DFT results

PbSc4Te7 (space group P-3m1) / rev-vdW-DF2 / density 5.789 g/cm3 / mean NN distance 2.925 Å / lattice constant a 4.184 Å / lattice constant c 24.23 Å / avg. NN distance at the Pb site (6 neighbors) 3.208 Å
SnGeSeTe (space group Pmn21), +1.5% uniaxial strain along [100], other dimensions held / PBE+SOC / calculated E_gap 0.29 eV
Tl2InI3 (space group Cmmm), at 4.5 GPa / MACE-MPA-0 (machine-learned potential) / mean atomic volume 32.6 Å³ per atom
cubic BaTiO3 (space group Pm-3m), +1.6% biaxial strain in the (001) plane / MACE-MPA-0 (machine-learned potential) / E_strain 6.054 meV atom⁻¹ / average of the two in-plane principal stresses (tension taken as positive) 4.476 GPa
AsGaAl2N4 (space group Pm) / MACE-MPA-0 (machine-learned potential) / mean atomic volume 12.2 Å³ per atom
Pd2Si (space group P63/mmc), at 6 GPa / r²SCAN / lattice constant a 4.142 Å / lattice constant c 5.538 Å / density 9.722 g/cm3 / mean NN distance 2.516 Å / shortest Pd–neighbor distance in the first coordination shell 2.392 Å / distance from Pd to its farthest first-shell neighbor 2.769 Å [experiment: Pd2Si (hexagonal, large cell, P-62m) at ambient pressure: density 9.46 g/cm³]
Ta2NbMoCo8 (space group P3m1), +1.6% uniaxial strain along [0001], other dimensions held / GGA-PBE / calculated E_gap 0.00 eV
CsSrCl3 (space group Cmcm), +0.75% biaxial strain in the (100) plane / SevenNet-l3i5+D3(BJ) (machine-learned potential) / mean atomic volume 34.3 Å³ per atom
ordered Ge0.75Si0.25O2 (space group C2/m), +0.75% uniaxial strain along [100] / GGA-PBEsol / lattice constant a 8.790 Å / length of lattice vector b 5.665 Å / lattice constant c 4.362 Å / density 5.717 g/cm3 / mean NN distance 1.828 Å / shortest O–neighbor distance in the first coordination shell 1.786 Å
Pt3GeSi (space group Cmcm), -1% biaxial strain in the (001) plane / MACE-MPA-0 (machine-learned potential) / E_strain 2.138 meV atom⁻¹ / average of the two in-plane principal stresses (tension taken as positive) -2.171 GPa
Co3Pt3Cu2 (space group R3m) / GGA-PBEsol / D(E) averaged from about 0.2 eV below to about 0.2 eV above EF 0.795 states/eV per atom / spin polarization around the Fermi energy -51.04 % / highest spin magnetic moment among all atomic sites 1.962 Bohr magnetons
AgCuSn2 (space group Pmma) / LAK (remark: doubtful: it includes the strain energy of another functional's geometry) / formation energy 0.26 eV per atom
MnFePd3Pt3 (space group Amm2) / PET-OMat-S (machine-learned potential) / mean atomic volume 14.9 Å³ per atom
CsInSe (space group Cmcm) / GGA-PBEsol / mean atomic volume 36.5 Å³ per atom
SiC (space group P-6m2), +2% uniaxial strain along [1-100] / r2SCAN+rVV10 / lattice constant a 3.121 Å / lattice constant c 6.815 Å / density 2.348 g/cm3 / mean NN distance 1.786 Å / shortest C–neighbor distance in the first coordination shell 1.786 Å / distance from C to its farthest first-shell neighbor 1.799 Å [experiment: unstrained SiC (phase not stated, 6-layer polytype): density 3.22 g/cm³ (ceramic, hot-pressed armor grade SiC-N, mixed 6H, 15R, 3C polytypes)]
ordered Hf0.5Zr0.5 (space group P-6m2), +2% biaxial strain in the (0001) plane / SevenNet-l3i5 (machine-learned potential) / lowest zone-center optical phonon frequency (negative if imaginary) 71.87 1/cm